Calculated properties

crystal; symmetry; case; functional; remark; result
WMo3Se4Te4; Cm, #8; isolated sheet, 1L nanosheet; HSEsol; -; computed E_g (direct) 1.914 eV
La3Sb2S; P-3m1, #164; (10-10) face, 7.7 Å thin film; DFT (PBEsol); -; E_surf 1.28 J/m²
CsNaHgTe2; I-4m2, #119; (100) face, 9.5 Å thin film; HISS+SOC; -; computed band gap 1.58 eV
Ca2Al2O5; Ima2; Ag substituting for Al (6-fold site), 25% Ag; HSE06 hybrid DFT; -; "computed largest energy gap near the Fermi level 2.373 eV; computed E_gap (HOMO-LUMO) 2.162 eV"
Ta5VMo4; P4/mmm; -; MACE-MPA-0 (machine-learned potential); -; cell volume per atom 16.7 Å³/atom
Ir3Rh3Pt; R-3, #148; (10-11) face, 11.2 Å thin film; r2SCAN meta-GGA; -; "mean nearest-neighbor separation 2.635 Å; film thickness t from the outermost nuclear positions 10.51 Å; minimum distance between any two atoms 2.566 Å"
BaPd2Ga; Pmmn; (010) surface, 13.9 Å film; DFT (PBEsol); -; workfunction 3.56 eV
Zn4P2BrCl; I-4, #82; -; DFT (PBEsol); -; "hole effective mass (harmonic mean over directions) 0.745 m₀; arithmetic mean of the Voigt and Reuss shear moduli 18.28 GPa; E_VRH 48.77 GPa; maximum phonon frequency at Γ (simulation cell) 411.4 1/cm; mixing energy relative to Zn2PBr and Zn2PCl in the I-42d structure 2.815 meV/atom; Poisson's ratio (Voigt–Reuss–Hill average) 0.334"
TiTaSb; I4/mmm, #139; neutral tantalum on the titanium site, calculated in a cell of 30 atoms; r²SCAN+SOC; -; N(E) within ~0.4 eV of E_F 0.577 states/eV per atom
ScTiGe4; Amm2, #38; (010) face, 7.5 Å thin film; DFT (PBEsol); -; E_surf 1.64 J/m²
Co6Al5CdSi3; C2/m; close pair; BLYP; doubtful: it includes the strain energy of another functional's geometry; pair interaction energy (negative = attractive) -0.271 eV
CuInO3; R3m, #160; -; r²SCAN+D4; -; N(E) within ~0.2 eV of E_F 0.349 states/eV per atom
Co2FeAl; Fm-3m; Cd substituting for Al, 1 in 8; r2SCAN meta-GGA; -; "unit-cell parameter a 5.694 Å; ⟨d_NN⟩ (dopant site, 8-fold coordination) 2.535 Å; relative variation of the volume per atom 1.874 %"
Mg2YPd4Al; R-3m, #166; (10-10) face, 5.2 Å thin film; HSE06 hybrid DFT; -; computed band gap 0.00 eV
LaIr2GeP; P4/nmm, #129; (100) face, 6.2 Å thin film; MS0; -; N(E) within ~0.2 eV of E_F 0.612 states/eV per atom
V4MoMn5; P4/mmm, #123; (110) face, 4.0 Å thin film; HISS; -; computed band gap 0.00 eV